Formula, System, Functional, Remark, Result
Si(111) with a single hydrogen atom chemisorbed on each first-layer silicon atom, "etch step (*Si)GeH2F + H2O(g) → *SiH + GeH2F(OH)(g) (H2O breaking the last Ge-Si back bond), 1.15 nm² cell", r²SCAN+rVV10, this method missed its lab check on barriers, activation energy from the adsorbed state 1.72 eV; transition-state energy relative to the separated reactants 1.41 eV; reverse activation energy relative to the adsorbed products 1.44 eV
amorphous SiO2 with 4.1 OH groups per square nanometer, "reaction O-H* + SiHCl3 → O-SiHCl2* + HCl (first ligand exchange), 1.45 nm² cell", rev-vdW-DF2//r²SCAN+rVV10, r2SCAN+rVV10 missed its lab check on barriers; one patch of a glass that a learned potential made, "activation energy from the adsorbed state 0.97 eV; transition-state energy relative to the separated reactants 0.39 eV; reverse activation energy from the adsorbed products 0.94 eV; overall activation energy, largest rise from any state to a later one, with desorption included 0.97 eV"
otherwise clean Si(001)-2×1, "reaction GeH3* → GeH2* + H* (decomposition of an adsorbed fragment; the group's H moves to a surface Si atom that is three or more bonds from its site, and its Ge atom bonds to a surface Si atom that is two bonds from its site) at the two atoms of one dimer (Ge-GeH3 and Ge-H), 2.36 nm² cell", RPBE//r²SCAN+rVV10, r2SCAN+rVV10 missed its lab check on barriers; a bare dimer is flat rather than buckled in some state; a lower path may exist; a spin crossing wasn't calculated; a structure isn't fully relaxed, forward activation energy 0.76 eV; backward reaction barrier 1.23 eV